Simulation summary

At the r²SCAN on r²SCAN+rVV10 geometries level, a surface O atom (bonded to 2 Hf, and to Hf of the adsorbate; 0.8 Å below the adsorbate-free surface's top heavy atom) beside reacted Hf(NEtMe)4 (turned into C12H33HfN4 (with H from the slab, on O)) on amorphous HfO2 surface with OH at an areal density of 6.7 nm⁻² (surface coverage 0.42 nm⁻²) (remark: one small patch, and a learned potential made the glass; other products may be lower) shows a Bader charge of O (ground state) of -1.33 e and a Bader charge of O (with the core hole, counting its charge) of -0.80 e. According to RPBE//rev-vdW-DF2, the dissociation of adsorbed CHN(CH)CH2CHN into adsorbed CHN(CH)CHCHN and H on the Co/Si-terminated CoSi2(110) surface has an activation barrier from the adsorbed reactant of 0.82 eV. According to harmonic transition-state theory on RPBE//rev-vdW-DF2, the decomposition of surface-bound (CH3)3CNH2 to surface-bound CH3C(CH2)(CH3)NH2 and H on Ir(111) with 6.8 coadsorbed Cl atoms per nm² (in-plane cell area 1.03 nm²) (remark: may be too fast, as any rise to the separated fragments isn't counted; the reactant is unbound in this method, so this means little) has a log10 of the forward rate constant in s⁻¹ (200 °C) of 4.5, a log10 of the forward rate constant in s⁻¹ (300 °C) of 5.9 and a log10 of the forward rate constant in s⁻¹ (400 °C) of 6.9. At the RPBE on rescaled r²SCAN geometries level, interstitial O in Ta4N5 (I4/m) (under 1 bar each of H2O and H2, if no compound forms) (remark: not checked against measurements) shows a log10 of the solubility in O atoms per host atom (100 °C) of -49.5, a log10 of the solubility in O atoms per host atom (400 °C) of -28.6 and a log10 of the solubility in O atoms per host atom (800 °C) of -18.7. According to r2SCAN meta-GGA, a Ga atom (bonded to 5 O; to 4 O without the defect; 2.44 Å from the defect) at interstitial H (charge -1; as a hydroxyl; nearest metals Ga at 2.4 Å, Ga at 2.6 Å, Zn at 2.7 Å, Ga at 3.0 Å and Ga at 3.2 Å) in amorphous oxide of Ga and Zn in the atomic ratio 5:1 (remark: not checked against measurements; a learned potential made the glass; metals trap two of the electrons; includes a lasting rearrangement of the glass; without the cell's charged background, about 0.2 eV higher per unit of positive charge; with the core hole its sign may differ) has an initial-state Ga 1s binding-energy shift (relative to its element's mean in the defect-free film) of -0.14 eV and an initial-state Ga 1s binding-energy shift (relative to the same atom without the defect) of -0.33 eV. According to HSE06-D3//r²SCAN+rVV10, ZnEt2 adsorbed on bare rutile GeO2(110) (coverage 0.93 per nm², reacted: split into ZnC2H5 (on O) and C2H5 (on Ge), 1 Zn-C bond opened) (remark: not checked against measurements; depends on the slab's thickness; other products may be lower) has a reactive adsorption energy from the gas (negative if exothermic) of -2.86 eV. According to HSE06 on r²SCAN geometries, a Zn atom (bonded to 5 O; to 4 O without the defect; 3.78 Å from the defect) at an O vacancy holding one H (charge -1; as H on metal; the missing O was bonded to 2 In and 1 Zn; nearest metals In at 1.5 Å, In at 1.8 Å, Zn at 2.1 Å, Ga at 3.3 Å and Zn at 3.5 Å) in low-density a-InGaZnO4 (ρ = 5.24 g/cm³) (remark: such values missed their lab check; a learned potential made the glass; it may ionize in a larger cell; metals trap two of the electrons, and in HSE06 such forms are almost never as stable as charge +1) has a quadrupole coupling C_Q of ⁶⁷Zn of -22.0 MHz. According to HSE06 on r²SCAN geometries, an O atom (bonded to 4 In; 2.93 Å from the defect) at interstitial H (charge +1; as a hydroxyl; nearest metals In at 2.5 Å, In at 2.6 Å, Ga at 2.6 Å, In at 3.0 Å and In at 3.3 Å) in amorphous oxide of In and Ga in the atomic ratio 2:1 (remark: such values missed their lab check; a learned potential made the glass; the sign means little, as η is near 1) has a quadrupole coupling C_Q of ¹⁷O of 2.20 MHz. At the r²SCAN molecular dynamics level, the recoil ejection of H from the surface of p(2×2)-reconstructed Ge(100) slab (initially adsorbate-free, tilted dimers) with HCl added at an areal density of 1.6 nm⁻² (H atom 0.51 Å below the topmost atom, with 1 H-Ge bond to the surface, 3.286 eV recoil along the outward surface normal, 1.28 nm² cell, 0 K, single trajectory) shows a force pulling the H back (at 2.28 fs) of 2.72 eV/Å, a force pulling the H back (at 5.34 fs) of 2.18 eV/Å, a force pulling the H back (at 10 fs) of 0.67 eV/Å and a force pulling the H back (at 16.69 fs) of 0.26 eV/Å. According to r2SCAN meta-GGA, an extra Si atom in amorphous NbN (relaxed from the largest voids, mean over sites) (remark: a learned potential made the glass) has a Bader charge of Si (at rest) of 1.10 e, a Bader volume of Si (at rest) of 11.8 Å³, a magnetic moment of Si (at rest) of 0 μB and a distance from Si to its nearest atom (at rest) of 1.78 Å. According to PBEsol on r²SCAN geometries, one impact of a neutral 25 eV Ar atom on partially Cl-exchanged H–Si(100)-(2×1), one H per dimer atom before 6.8 exchanges of H for Cl per nm² (incident along the surface normal, on a trajectory passing 1.95 Å from the Cl atom 1.9 Å above the top and 1.23 Å from the Si atom 2.5 Å below the top, substrate at 0 K, at the moment of maximum force on the projectile) (remark: not checked against measurements; one trajectory, not a mean) has a potential energy (relative to the slab at rest and the projectile far away) of 12.86 eV. At the HSE06-D3(BJ)//r²SCAN+rVV10 level, the reaction O-H* + Si2Cl6 → O-Si(SiCl3)Cl2* + HCl (first ligand exchange; SiCl3 = trichlorosilyl) on dried amorphous SiO2, with strained, exposed Si and 1.4 free OH per nm² (in-plane supercell area of 1.45 nm²) (remark: not checked against measurements; includes a rearrangement after desorption; one patch of a glass that a learned potential made) shows a desorption energy of the gaseous product of -0.28 eV. At the r2SCAN meta-GGA level, an O atom (bonded to 4 In; 3.59 Å from the defect) at an O vacancy (charge +2; the missing O was bonded to 3 In; nearest metals In at 2.1 Å, In at 2.1 Å, In at 2.7 Å, Zn at 3.0 Å and In at 3.8 Å) in amorphous In-Zn oxide (In:Zn = 5:1) (remark: not checked against measurements; a learned potential made the glass; without the cell's charged background, about 0.2 eV higher per unit of positive charge; with the core hole its sign may differ) shows an initial-state O 1s binding-energy shift (relative to its element's mean in the defect-free film) of 0.43 eV and an initial-state O 1s binding-energy shift (relative to the same atom without the defect) of 0.40 eV. According to HSEsol, a selenium-on-oxygen substitution in wurtzite zinc oxide (lowest-energy structure taken separately for each charge) (remark: not checked against measurements) has a transition level above valence band (+1/0) of 0.28 eV, a pressure coefficient of the transition level's height above the valence band (+1/0) of -8 meV/GPa and a pressure coefficient of the transition level's depth below the conduction band (+1/0) of 23 meV/GPa. At the GGA-PBEsol level, diffusion of the pair of substitutional Ag and a vacancy on Si sites along the (114)[1-10] symmetric tilt grain boundary in C11b WSi2 (remark: not checked against measurements) shows a migration barrier (along [1-10]) of 1.68 eV, a migration barrier (along [22-1]) of 3.58 eV and a migration barrier in the easiest direction minus the bulk's of 0.94 eV. At the PBEsol on HSE06 geometries level, the complex formed by a tungsten-on-hafnium substitution and an aluminum-on-zirconium substitution in HZO (Pc) (polar orthorhombic phase, Hf and Zr in alternate (001) planes, charge 0, spin 1/2, about C1 symmetry, nucleus: Zr with 7 O at 2.03 to 2.31 Å, 3.45 Å from the atom with the most spin) (remark: hardly checked against measurements for such a metal; the isotropic part is numerically unsure by about 3 MHz; the isotropic part lacks core polarization) shows an isotropic ⁹¹Zr hyperfine coupling a of -10.4 MHz. According to HSE06 hybrid DFT, the complex formed by a lithium-on-gallium substitution and a hafnium-on-gallium substitution in monoclinic gallium oxide (charge +1, spin 1, on the Ga site with 4 O at a mean 1.84 Å and the Ga site with 6 O at a mean 2.00 Å, about C1 symmetry, nucleus: Ga with 6 O at 1.93 to 2.06 Å, 2.01 Å from the atom with the most spin) (remark: the isotropic part lacks core polarization) has an isotropic ⁶⁹Ga hyperfine coupling a of -33.2 MHz and an axial ⁶⁹Ga hyperfine coupling b (A∥ = a + 2b) of -0.45 MHz. According to G0W0@ωB97X-D3(BJ)//ωB97X-D3(BJ), gaseous RhCp(vtms)(CO) (name: carbonyl(cyclopentadienyl)(vinyltrimethylsilane)rhodium) (remark: not checked against measurements) has a binding energy of occupied level 19 (counted from the highest, with levels of like energy grouped) of 15.2 eV, a binding energy of occupied level 20 (counted from the highest, with levels of like energy grouped) of 15.4 eV, a binding energy of occupied level 21 (counted from the highest, with levels of like energy grouped) of 16.0 eV, a binding energy of occupied level 22 (counted from the highest, with levels of like energy grouped) of 17.7 eV, a binding energy of occupied level 23 (counted from the highest, with levels of like energy grouped) of 18.2 eV and a binding energy of occupied level 24 (counted from the highest, with levels of like energy grouped) of 18.4 eV. At the ωB97M-V//r²SCAN+rVV10 level, the etch step (*N)2(*NH)SiF + HF(g) + NH3(g) → (*N)2SiF2···*NH2 + NH3(g) (HF adding across the Si-N back bond (to *NH), with NH3 as the proton's relay) on β-Si3N4(0001) with 6.0 NH2 and 6.0 NH per nm² (1.50 nm² cell) (remark: r2SCAN+rVV10 missed its lab check on barriers) shows an activation barrier (from the adsorbed state) of 1.80 eV, a transition-state energy (relative to the separated reactants) of 0.67 eV, a reverse barrier (from an intermediate) of 1.01 eV and an overall barrier (largest rise from any state to a later one, desorption included) of 1.80 eV. According to r2SCAN meta-GGA, an O atom (bonded to 3 In and 1 Zn; 3.24 Å from the defect) at an O vacancy holding one H (charge +1; as H on metal; the missing O was bonded to 2 In, 1 Ga and 1 Zn; nearest metals In at 2.0 Å, In at 2.1 Å, Ga at 2.7 Å, Zn at 2.9 Å and Zn at 3.0 Å) in In-Ga-Zn oxide (amorphous, 3:2:1 metal atomic ratio) (remark: not checked against measurements; a learned potential made the glass; without the cell's charged background, about 0.2 eV higher per unit of positive charge; with the core hole its sign may differ) has an initial-state O 1s binding-energy shift (relative to its element's mean in the defect-free film) of -0.03 eV and an initial-state O 1s binding-energy shift (relative to the same atom without the defect) of -0.10 eV. At the r²SCAN on HSE06 geometries level, Mn on Ga's site next to interstitial F in wurtzite GaN (P63mc) (charge +1, spin 1, about Cs symmetry, nucleus: Ga with 4 N at 1.93 to 2.01 Å, 3.24 Å from the atom with the most spin, mean of 2 alike) (remark: may be spin-contaminated; the isotropic part lacks core polarization; in a test radical the isotropic part was over 25% off the all-electron value) shows an isotropic ⁶⁹Ga hyperfine coupling a of 29.6 MHz and an axial ⁶⁹Ga hyperfine coupling b (A∥ = a + 2b) of 2.10 MHz. At the LAK on r²SCAN geometries level, an O atom (bonded to 1 In and 2 Ga; 2.90 Å from the defect) at an O vacancy holding one H (charge +1; as H on metal; the missing O was bonded to 1 In and 2 Ga; nearest metals Ga at 1.8 Å, In at 2.3 Å, Ga at 3.0 Å, Ga at 3.6 Å and Ga at 3.7 Å) in amorphous oxide of In and Ga in the atomic ratio 1:5 (remark: such values missed their lab check; a learned potential made the glass; includes a lasting rearrangement of the glass; the sign means little, as η is near 1) shows a quadrupole coupling C_Q of ¹⁷O of -4.46 MHz. At the rev-vdW-DF2 level, the reaction HI* + O* → OH* + I* on Cu(111) (remark: this method missed its lab check; probably too high; no saddle, as the path falls straight to the products; the top lies below the separated reactants or products) shows an energy of the proposed path's top above the separately adsorbed reactants of -0.10 eV. At the collision-limit rate theory on ωB97M-V//ωB97X-D3(BJ) level, the gas-phase protolysis Ir(hfac)(CO)2 + CH3OH → Ir(CH3O)(CO)2 + Hhfac (Hhfac: hexafluoroacetylacetone (enol), hfac: hexafluoroacetylacetonate) (remark: this method missed its lab check on rates; no saddle was found, and the real rate may be far lower) shows a log10 of an upper bound on the rate constant in cm³ molecule⁻¹ s⁻¹ (100 °C, high-pressure limit) of -28.9, a log10 of an upper bound on the rate constant in cm³ molecule⁻¹ s⁻¹ (200 °C, high-pressure limit) of -24.3, a log10 of an upper bound on the rate constant in cm³ molecule⁻¹ s⁻¹ (300 °C, high-pressure limit) of -21.3 and a log10 of an upper bound on the rate constant in cm³ molecule⁻¹ s⁻¹ (400 °C, high-pressure limit) of -19.2.